DFT results

BaSi4O9 in P321, As on Si's site, site 1a at 0 0 0 by r²SCAN with HSE06 band edges → trap level E$_t$ − E$_v$ (1+/1-) 3.85 eV, trap depth E$_c$ − E$_t$ (1+/1-) 2.60 eV
L12 MnPt3 in Pm-3m, (110) surface, ending in 2 Pt over MnPt by r2SCAN → workfunction 4.96 eV
GaCo$_4$Ge$_3$ in R3, (10$\bar{1}$1) face, top layer Co, then Ge by r2SCAN → workfunction 4.58 eV
AlZn$_2$AgTe$_4$ in I$\bar{4}$2m, tellurium-site vacancy (V$_{Te}$) by HSE06 (remark: further charges may be stable) → trap level E$_t$ − E$_v$ (2+/0) 0.61 eV, trap depth E$_c$ − E$_t$ (2+/0) 1.47 eV, trap level E$_t$ − E$_v$ (0/2-) 1.63 eV, trap depth E$_c$ − E$_t$ (0/2-) 0.44 eV
Mg3Te2Se in Cc, (101) surface, ending in Mg over MgTe2Se, from the bulk band edges by HSE06 → E$_{vac}$ − E$_{VBM}$ 6.38 eV
SrAu2SiTe4 in I222, (010) surface, ending in AuTe2 over SrSi by r²SCAN+rVV10 → surface relaxation Δz of the outer Au atoms (relative to the slab center, outward positive) 0.06 angstrom, surface relaxation Δz of the outer Te atoms (relative to the slab center, outward positive) 0.13 angstrom
Nb2VO6 in P42/mnm, (110) surface, ending in 3 O over Nb4V2O6, from the bulk band edges by HSE06 → electron affinity 4.01 eV
quartz (SiO$_2$) in P3$_2$21, hafnium-lithium pair (Hf$_{Si}$–Li$_{i}$) by r2SCAN (remark: the host may rearrange around Hf_Si–Li_i(-1)) → metastable acceptor ionization energy (0/1-) 5.15 eV
Ba2NdBiO6 in C2/m, (11-1) surface, ending in Ba2O over O, from the bulk band edges by HSE06 (remark: 4f levels left out) → electron affinity 1.50 eV
stibnite-type BiSbSe$_3$, interstitial hydrogen atom (H$_{i}$) by DD-RSH-CAM (remark: further charges may be stable) → trap level E$_t$ − E$_v$ (1+/1-) 1.19 eV, trap depth E$_c$ − E$_t$ (1+/1-) 0.08 eV
Mg3Al14O24 in Cm, O vacancy, site 2a at 0.27 0 0.63, in the growth that favours it most by r²SCAN with HSE06 band edges (remark: further charges may be stable) → formation energy (charge +2, Fermi level at VBM) -5.31 eV, formation energy (charge +1, Fermi level at VBM) -2.42 eV, formation energy (charge 0, Fermi level at VBM) 1.39 eV
BaMg$_3$C$_4$O$_{12}$ in R32, nickel replacing magnesium (Ni$_{Mg}$) by r²SCAN with HSE06 band edges (remark: further charges may be stable) → ZPL energy for hole capture by the -1 charge state 4.95 eV, reorganisation energy λ for hole capture by a centre of charge -1 1.44 eV, mean phonon energy of the q → q + 1 hole-capture transition with q = -1 69 meV, lower limit on the Huang–Rhys factor for hole capture by a center of charge -1 20.7, classical activation energy for non-radiative capture of a hole by the defect with charge -1 2.15 eV, luminescence band maximum for radiative capture of a hole by the defect with charge -1 3.52 eV
ThOSe in P4/nmm, native thorium interstitial (Th$_{i}$) by r²SCAN with HSE06 band edges (remark: further charges may be stable) → PL band width W(300 K) for hole capture by the +3 state 0.45 eV
K2HgO2 in I4/mmm, (101) surface, ending in K over O, from the bulk band edges by r2SCAN → E$_{vac}$ − E$_{VBM}$ 3.43 eV
Sc$_7$NiBr$_{12}$ in R$\bar{3}$, (11$\bar{2}$0) face, top layer Br, then Br, Br and Sc, from the bulk band edges by r²SCAN+rVV10 → E$_{vac}$ − E$_{VBM}$ 4.00 eV
Sn$_2$ZnCdCu$_4$S$_8$ in P$\bar{4}$2m, (102) face, top layer S, then Cu$_2$ZnSnS$_2$, from the bulk band edges by r2SCAN → E$_{vac}$ − E$_{VBM}$ 5.49 eV
ZnAgPS$_4$ in Pna2$_1$, aluminum replacing zinc (Al$_{Zn}$) by r²SCAN with HSE06 band edges (remark: further charges may be stable) → trap level E$_t$ − E$_v$ (1+/1-) 2.45 eV, trap depth E$_c$ − E$_t$ (1+/1-) 0.95 eV, trap level E$_t$ − E$_v$ (1-/3-) 3.17 eV, trap depth E$_c$ − E$_t$ (1-/3-) 0.22 eV
Sr2ZnGe2O7 in P-421m, neutral Ge vacancy, Ge-rich by r2SCAN → defect formation enthalpy ΔH$_f$ 8.93 eV
ZrCu$_2$Te$_3$ in C2/m, (20$\bar{1}$) face, top layer Te, then Te and Zr by r²SCAN+rVV10 → mean tensile surface stress (τ$_{11}$ + τ$_{22}$)/2 0.4 N/m
SrPd2Al9 in I41/amd, (100) surface, ending in SrPdAl over 2 Al and, on the other side, ending in 2 Al over 2 Al and Pd by r2SCAN → avg. surface energy γ$_s$ 0.92 J/m², mean surface stress (f$_{xx}$ + f$_{yy}$)/2 (tension positive) 2.8 N/m
monoclinic Cu$_2$SiS$_3$, sulfur-on-silicon antisite defect (S$_{Si}$) by HSE06 (remark: further charges may be stable) → acceptor ionization energy (0/1-) 0.66 eV, trap depth E$_c$ − E$_t$ (0/1-) 1.80 eV, trap level E$_t$ − E$_v$ (1-/2-) 1.26 eV, trap depth E$_c$ − E$_t$ (1-/2-) 1.19 eV
ZrGeSe3S in Cmc2_1, No. 36 by HSE06 → calculated single-layer band gap 1.72 eV
YbTaO4 in P2/c, (11-1) surface, ending in O over 2 O, from the bulk band edges by HSE06 → electron affinity 3.73 eV
hexagonal La$_2$O$_3$, carbon replacing lanthanum (C$_{La}$) by HSE06 (remark: C_La can rearrange into a lower defect; the host may rearrange around C_La(+3)) → spin magnetic moment in the +3 charge state 2 μ_B